DFT results

Within TPSS, Ti₃TaNb₂Mo₃Al₃ (Cmm2) (remark: doubtful: it includes the strain energy of another functional's geometry) is found to have a formation energy referenced to the P4mm phases of TiNbMoAl and TiTaMoAl of 0.266 meV per atom.